Computed values

NaZn₂AlSe₃S in Cm
functional: MACE-MPA-0 (machine-learned potential)
formation enthalpy: -0.87 eV/atom